Simulation summary

(110)-oriented silicon with hydrogen surface termination outside the reaction site, band of the Si-H stretch of SiH bonded to three Si (2 modes per cell) beside the reacting site before the step Ge2H6(g) → GeH3* + GeH3* (at two bonded surface atoms (bare Ge and bare Ge)), cell area 1.3 nm² by r2SCAN+rVV10 → mean bond length ⟨r⟩ of the stretching bonds 1.496 Å, longitudinal Cartesian force constant between the bonded atoms 15.7 eV/Å²
Ge dangling bond bonded to two Si atoms and one Ge atom near the interface between SiO2 and fully relaxed Si0.75Ge0.25(001), 1.4 Å into the Si0.75Ge0.25 from interface 1, total charge 0, reaction: Ge• + HF → Ge-F + H by hybrid DFT (HSE06) (remark: one path at one site in one model; the released atom ends up bonded, not free; not checked against measurements) → forward reaction barrier 1.76 eV, Ea,rev 1.08 eV, reaction energy, ΔE 0.68 eV
Cl adatom on Co-precovered, Si-terminated CoSi2(111) (5.4 Co/nm²), surface cell area 1.12 nm² by rev-vdW-DF2 (remark: this method missed its lab check on clean surfaces) → chemisorption or physisorption energy (negative if bound) -3.41 eV, change in adsorption energy relative to the clean surface (positive = weaker binding) -0.19 eV
amorphous phase of GeSe2, reaction Ge-Se + HBr → Ge-Br + H-Se of one molecule with one Ge-Se bond, initial state with the molecule next to one 2.5 Å bond chosen for a low-lying TS, where the attacked Ge has 3 Se neighbors and the leaving Se has 2 Ge, at 93° to that bond by r2SCAN+rVV10 (remark: a learned potential made the glass) → Bader effective charge of the Ge being attacked 0.70 e, leaving Se Bader charge -0.56 e, Bader effective charge of the Br atom originating from the molecule -0.22 e, Bader charge of the transferred hydrogen 0.16 e
alpha-quartz SiO2, Al dopant on a Si site complexed with a H interstitial defect (Al_Si–H_i), total magnetic moment 0 μB for q = 0 and 1 μB for q = -1 by DD-r2SCAN (remark: one charge is never the lowest (negative U)) → acceptor level (0/−1) above Ev 8.93 eV, acceptor level (0/−1) below Ec 1.65 eV
the reaction (CH3)2NNH2* → CH3N(CH2)NH2* + H* on Rh(111) precovered with 3.0 CH2CHCH2 per nm², 1.01 nm² cell by harmonic transition-state theory on rev-vdW-DF2 (remark: this method missed its lab check on clean surfaces' barriers; the barrier may be too high, as the path starts above the reactants' lowest state; the layer rearranges into a higher form than its reference, and a lower one may exist; any barrier to entering the layer is left out; may be too fast, as any rise to the separated fragments isn't counted) → log₁₀ of the reaction probability per gas-surface collision at 300 °C, without blocking by the layer -4.3
Mn diffusion along the coincidence interface of Cu(111) with Al-terminated α-Al2O3(0001), matched at 13:4 surface cells, rotated by 13.9°, Al2O3 strained by -4.2% and -4.2% by RPBE (remark: the same calculation in r2SCAN missed its lab check; an idealized interface; the cell's two interfaces act on each other across the thin layer) → relative stability of substitutional Mn (energy above the lowest-energy Mn state there) 0.07 eV, energy of interstitial or interstitialcy Mn above the most favourable Mn configuration there 0.70 eV
gaseous HfCl3(dmp), name: trichloro(3-dimethylaminopropyl)hafnium by binary-encounter-Bethe (BEB) theory on G0W0 levels//ωB97X-D3(BJ) (remark: not checked against measurements) → Maxwellian electron-impact ionization rate coefficient at Te = 2 eV 6.7e-16 m³/s, Maxwellian electron-impact ionization rate coefficient at Te = 3 eV 6e-15 m³/s, Maxwellian electron-impact ionization rate coefficient at Te = 5 eV 4.2e-14 m³/s, Maxwellian electron-impact ionization rate coefficient at Te = 10 eV 2.2e-13 m³/s
O-site N with added F close to the a-SiO2/a-InGaZnO4 interface, distance from interface 1 into the amorphous InGaZnO4: 6.5 Å by hybrid DFT (HSE06) (remark: one site in one model; one charge is only metastable; the glass itself may hold the carrier; includes a wider rearrangement of the stack; an unsure charge correction; this method missed its lab check) → +3/+2 trap level above the valence band edge of amorphous InGaZnO4 2.66 eV
In2O3 (amorphous), In atom (bonded to 6 O; 3.95 Å from the defect) at an O vacancy (charge +2; the missing O was bonded to 3 In; nearest metals In at 2.2 Å, In at 2.3 Å, In at 2.4 Å, In at 3.1 Å and In at 3.2 Å) by DFT (r2SCAN) (remark: not checked against measurements; a learned potential made the glass; without the cell's charged background, about 0.2 eV higher per unit of positive charge; with the core hole its sign may differ) → initial-state In 1s binding energy relative to the average for indium in the defect-free film 0.13 eV, ΔEB(In 1s, initial state) with respect to the same site in the defect-free cell 0.02 eV
2H-MoS2 (P63/mmc) with Re on 4.17% of the Mo sites (7.7×10²⁰ cm⁻³), bulk layered crystal, periodic array of neutral dopants, at the undoped r2SCAN+rVV10 lattice, no spin-orbit coupling by TASK on r2SCAN+rVV10 geometries (remark: the same calculation in HSE06 missed its lab check; the sampled k-points may miss some valleys) → electron conductivity effective mass 0.724 m_0, unscreened plasma energy ħω_p 1.21 eV
wurtzite ZnO, Ag dopant on a Zn site complexed with a Li interstitial defect (Ag_Zn–Li_i), charge +1, spin 1/2, about Cs symmetry, nucleus: O with 3 Zn at 1.95 to 1.99 Å and 1 Ag at 2.03 Å, 2.03 Å from the atom with the most spin by PBEsol on HSE06 geometries → isotropic ¹⁷O HFCC -9.31 MHz, anisotropic ¹⁷O hyperfine coupling constant b (A∥ = a + 2b) -21.7 MHz, electric quadrupole interaction constant eQV_zz/h of O-17 -1.92 MHz, atomic spin population (Voronoi partitioning) 0.136 electrons
amorphous oxide of In and Ga in the atomic ratio 3:1, O atom (bonded to 3 In; 3.36 Å from the defect) at an O vacancy with one H 2.3 Å away (charge -1; as H on metal; the missing O was bonded to 4 In; the metals nearest to the vacant site are Ga at 1.6 Å, In at 2.2 Å, In at 2.3 Å, In at 2.6 Å and In at 3.7 Å) by DFT (r2SCAN) (remark: such values missed their lab check; a learned potential made the glass; it may ionize in a larger cell; metals trap two of the electrons, and in HSE06 such forms are almost never as stable as charge +1) → ¹⁷O QCC (C_Q) 3.91 MHz, electric field gradient asymmetry parameter 0.57
silicon substituted for carbon near the interface of SiO2 with the (1-100) face of 4H-SiC, 2.1 Å past interface 2 into 4H-SiC, position bonded to 4 silicon atoms by HISS (remark: one site in one model; a metastable level in HSE06; includes a wider rearrangement of the stack; its depth differs with its charge; the same calculation in HSE06 missed its lab check) → thermodynamic transition level ε(+3/+2) relative to the 4H-SiC valence band maximum 0.17 eV, thermodynamic transition level ε(+2/+1) relative to the 4H-SiC valence band maximum 1.41 eV
the gas-phase ligand exchange Sc(Me-amd)Cp2 + Si2H6 → ScHCp2 + CH3NC(CH3)N(CH3)SiH2SiH3, Me-amd: N,N'-dimethylacetamidinate by PBE0-D3(BJ)//ωB97X-D3(BJ) (remark: not checked against measurements) → enthalpy of the singlet transition state for step 1 of 2 relative to the separated reactants at 298 K 43.7 kJ/mol
4H-SiC, B dopant on a Si site complexed with a Mg dopant on a Si site (B_Si–Mg_Si), 4H polytype, charge -2, spin 1/2, on the quasi-cubic site of Si and the quasi-cubic site of Si, about C1 symmetry, nucleus: Si with 4 C at 1.87 to 1.90 Å, 4.36 Å from the atom with the most spin by hybrid DFT (HSE06) → atomic spin population (Voronoi partitioning) 0.013 electrons, site-projected net spin of s character (PAW sphere) 0.001 electrons, local p-channel spin population (PAW-sphere projection) 0.006 electrons, d-projected spin magnetization within the atom's PAW sphere 0.002 electrons